Simulation summary

[r2SCAN+SOC] LiLuAg (P-62m): mean density of states in a window of roughly ±0.4 eV centred on EF = 0.683 states/eV per atom